Computed values

layer of Al2GaInP4 0.5 micrometers thick with 3 × 10¹⁶ dopants per cubic centimeter by VASP (PBE) => BV 29.4 V, electron drift velocity at breakdown 0.656 10⁷ cm/s
4H-SiC crystal grown in hydrogen (10^−1 bar, 1600 °C, anion share 1) with Al incorporated at 10^17.8 cm⁻³ and then heat-treated at 1200 °C by HSE06 defect energies in mass action (remark: hydrogen from H2 or its compound with the anion, whichever gives it the lower chemical potential) => log10 of the hole concentration in cm⁻³ 16.91, dopant supersaturation -1.17 eV
In3SnCl5 [Pc] by r2SCAN+rVV10 => volume per atom 30.5 Å³/atom
LaNiZn(11-21) [P-62m] by learned potential, on a structure that it relaxed and DFT didn't => ΔE_ads of N* (MLFF energy, MLFF-optimised geometry) -1.10 eV